First-principles data

When orthorhombic NaAg2Cl5 (space group #63) is calculated with r2SCAN+rVV10, the formation energy is -0.92 eV/atom.

We ran r2SCAN on tetragonal MgHf2Ag (space group #99) and found that its formation energy is -0.10 eV/atom.

When tetragonal VRh3Ga2 (space group #123) is calculated with r2SCAN, the formation energy is -0.63 eV/atom.

When Ir3Ge4 (space group Pnma) is calculated with r2SCAN, the formation energy is -0.29 eV/atom.

We ran r2SCAN+rVV10 on orthorhombic C10H10BCl2F4Mo (space group #59) and found that its formation energy is -0.68 eV/atom.

We ran r2SCAN on monoclinic CsAgAc2F8 (space group #10) and found that its formation energy is -3.65 eV/atom.

We ran r2SCAN on tetragonal YZrN2 (space group #123) and found that its formation energy is -1.92 eV/atom.

When Ti3Te2 (space group I4/mmm) is calculated with r2SCAN+rVV10, the formation energy is -0.64 eV/atom.

When tetragonal Sr2MgAu4In3 (space group #115) is calculated with r2SCAN, the formation energy is -0.62 eV/atom.

When cubic ZrTi3N (space group #221) is calculated with r2SCAN, the formation energy is -0.75 eV/atom.

When tetragonal Hf7Bi (space group #139) is calculated with r2SCAN, the formation energy is -0.02 eV/atom.

We ran r2SCAN+U on SrFeO2Br (space group C2/m) and found that its formation energy is -2.24 eV/atom.

When orthorhombic Sr5Pt2Au2 (space group #64) is calculated with r2SCAN, the formation energy is -0.80 eV/atom.

When monoclinic K3Tm2YSe6 (space group #12) is calculated with r2SCAN+rVV10, the formation energy is -2.05 eV/atom.

We ran r2SCAN on tetragonal Pd12Ga3Al (space group #123) and found that its formation energy is -0.48 eV/atom.

When LaAgZn (space group Pnma) is calculated with r2SCAN, the formation energy is -0.35 eV/atom.

When A-site-ordered perovskite BiCu3Cr4O12 is calculated with r2SCAN+U, the formation energy is -1.63 eV/atom.

When Cs2KNiBr6 (space group P-3m1) is calculated with r2SCAN+U+rVV10, the formation energy is -1.35 eV/atom.

When Ca2PtIn3 (space group P63/mmc) is calculated with r2SCAN, the formation energy is -0.69 eV/atom.

We ran r2SCAN on LaY2Ni4In2 (space group C2/m) and found that its formation energy is -0.43 eV/atom.

When cubic Cs2LiAmI6 (space group #225) is calculated with r2SCAN+rVV10, the formation energy is -1.55 eV/atom.

When Ce2AsON (space group P3m1) is calculated with r2SCAN, the formation energy is -2.26 eV/atom.

We ran r2SCAN+rVV10 on ThPu2Se3 (space group C2/m) and found that its formation energy is -1.85 eV/atom.

When orthorhombic CaLaAuSe3 (space group #63) is calculated with r2SCAN+rVV10, the formation energy is -1.67 eV/atom.